First-principles data

Formula; Symmetry; System; Theory; Remark; Result
monoclinic HfO₂; -; Si–Ca complex (SiHf–CaHf), defect charge -1, electron spin 1/2, point symmetry ~C1; DD-PBE0 on HSE06 geometries; this charge is never the stable one; "net spin on all the Ca atoms 0.00 electrons; net spin on all the Hf atoms -0.02 electrons; net spin on all the O atoms 1.02 electrons; net spin on all the Si atoms 0.00 electrons"
wurtzite GaN; P6₃mc; Ca substituting for Ga (CaGa), +1 charge state, spin-1, near-Cs symmetry; DD-PBE0 on HSE06 geometries; -; "net spin on all the Ca atoms 0.08 electrons; net spin on all the Ga atoms -0.04 electrons; net spin on all the N atoms 1.96 electrons"
m-ZrO₂; -; Cl–Ca complex (ClO–CaZr), charge state 0, total spin 1/2, O site with CN = 3 (avg. O–Zr 2.09 Å), point group ≈ C1; r2SCAN on HSE06 geometries; this charge is never the stable one; "net spin on all the Ca atoms 0.00 electrons; net spin on all the Cl atoms 0.14 electrons; net spin on all the O atoms 0.88 electrons; net spin on all the Zr atoms -0.02 electrons"